Ca3Ni4O32S8Sr (C2, no. 5) was studied in r²SCAN+U, where its bulk elastic modulus equals 66 GPa.
Co2TiGa (Fm-3m) (vacancy: Co) was studied in r²SCAN, with the LDA for the positron, unrelaxed, where its positron lifetime τ(V_Co) equals 176 ps.
Within r²SCAN+rVV10, the Ga7ScSe20 (100) surface (Cm, no. 8) is found to have an E_surf of 0.19 J/m^2.
Within r2SCAN, the neutral hafnium vacancy (VHf) in HfHo2Pt9 (P4/mmm, no. 123) (Hf-rich conditions) is found to have a formation energy of 5.86 eV.